DFT results

CHGNet 0.3.0+D3(BJ) (machine-learned potential) gives a (10-10)-oriented wurtzite cadmium sulphide surface (7.1 Å slab) an E_surf of 0.40 J/m2.
GGA-PBEsol predicts that a (11-20)-oriented AsHg2I surface (R3m, no. 160) (6.7 Å slab) has an E_surf of 0.11 J/m2.
EAM (force field) predicts that a (100)-oriented AgAl4 surface (C2/m, no. 12) (8.2 Å slab) has an E_surf of 1.10 J/m2.
r²SCAN predicts that the (11-20) surface of Cd2HgSeTe2 (P3m1) (6.8 Å film) has an E_surf of 0.25 J/m2.
PET-MAD-S 1.6 (machine-learned potential) predicts that a (110)-oriented bcc indium surface (13.5 Å slab) has an E_surf of 0.34 J/m2. Experiment gives In (I4/mmm) a mean surface energy of 0.63 J/m² (generally measured just below the melting point).
GGA-PBEsol gives the (001) surface of C54 TiSi2 (Fddd) (10.7 Å film) (remark: doubtful: it includes the strain energy of another functional's geometry) an E_surf of 2.24 J/m2.
DFT-LDA predicts that a (0001)-oriented tellurium-I surface (7.9 Å slab) has an E_surf of 0.84 J/m2.
DFT-LDA gives a (0001)-oriented D019 Mg0.25Cd0.75 surface (10.0 Å slab) (remark: doubtful: it includes the strain energy of another functional's geometry) an E_surf of 0.68 J/m2.